DFT results

## MgAu7Al2 [Fmmm, no. 69], point defect Ag_{Au} (11-fold site), substitution level 1/21
r²SCAN results
substitution energy E_sub: 0.38 eV

## MgPd7Te2 [Fmmm, no. 69], point defect I_{Te}, substitution level 1/6
GAM results
remark: doubtful: it includes the strain energy of another functional's geometry
substitution energy E_sub: 0.81 eV

## TiCu2Al [Fm-3m], Ru substituting for Ti, 1 in 8
PET-OMat-S (machine-learned potential) results
substitution energy E_sub: 1.40 eV

## Rb2AgBr3 [Pnma, no. 62], point defect Hg_{Ag}, substitution level 1/8
HSE06 results
remark: doubtful: it includes the strain energy of another functional's geometry
substitution energy E_sub: 1.22 eV

## Sr2Pd4CuSn3 [P-4m2], Pt substituting for Pd (site 1 of 3), 1 in 16
r²SCAN results
substitution energy E_sub: -0.22 eV

## SrLaIr [P21/m, no. 11], point defect Au_{Ir}, substitution level 1/8
PBEsol results
substitution energy E_sub: -0.50 eV

## ZnO [P3m1, no. 156], point defect Al_{Zn} (site 6 of 6), substitution level 1/18
PET-OMat-S+D3(BJ) (machine-learned potential) results
substitution energy E_sub: -2.78 eV

## β-MgMoO4, point defect Ga_{Mg} (site 1 of 2), substitution level 1/8
r2SCAN+rVV10 results
substitution energy E_sub: 4.00 eV

## SrPdP [P213, no. 198], point defect In_{Pd}, substitution level 1/8
LDA results
remark: doubtful: it includes the strain energy of another functional's geometry
substitution energy E_sub: 1.82 eV

## NbCrPt6 [P4/mmm, no. 123], point defect Mo_{Cr}, substitution level 1/4
HSE06 results
remark: doubtful: it includes the strain energy of another functional's geometry
substitution energy E_sub: 1.29 eV

## HfZr3MoC5 [R3m], B substituting for C (site 3 of 5), 1 in 15
HSE06 results
substitution energy E_sub: 1.33 eV

## CsAuZnTe2 [C2/m], Ga substituting for Zn, 1 in 6
PBEsol results
substitution energy E_sub: 0.72 eV

## Pb7S2Te5 [P-1], Na substituting for Pb (next to 6 Te), 1 in 14
OFR2 results
remark: doubtful: it includes the strain energy of another functional's geometry
substitution energy E_sub: -0.39 eV

## Ga4Al3N5P2 [Cm], Si substituting for Ga (site 3 of 4), 1 in 8
LDA results
remark: doubtful: it includes the strain energy of another functional's geometry
substitution energy E_sub: -0.14 eV

## MoB [C2/c, no. 15], point defect Co_{Mo}, substitution level 1/14
r²SCAN results
substitution energy E_sub: 1.32 eV

## Y3Pd2Ga [P4/mmm, no. 123], point defect Ti_{Y} (8-fold site), substitution level 1/12
PBEsol results
substitution energy E_sub: 1.18 eV